Simulation summary

Formula & Space group & System & Functional & Remark & Result \\
\hline
PbGe2SnTe5 & P3m1 & +2% biaxial strain in the (0001) plane, other dimensions held & revPBE & doubtful & density of states N(E) averaged over approximately EF ± 0.2 eV 0.459 states/eV per atom \\
WC-type molybdenum monocarbide & - & - & DFT (LDA) & - & density of states N(E) averaged over approximately EF ± 0.2 eV 0.206 states/eV per atom; mean Fermi speed 5.757 10⁵ m/s \\
FeB-type TiSi & Pnma & +3% uniaxial strain along [001] & DFT-r2SCAN & - & density of states N(E) averaged over approximately EF ± 0.2 eV 0.306 states/eV per atom; strain energy per atom 11.49 meV/atom; σ_uniaxial (tensile > 0) 7.999 GPa \\
RuPtPdNi & Pmmm & +4.5% shear strain between [001] and [010] & DFT-PBE & - & density of states N(E) averaged over approximately EF ± 0.2 eV 1.508 states/eV per atom \\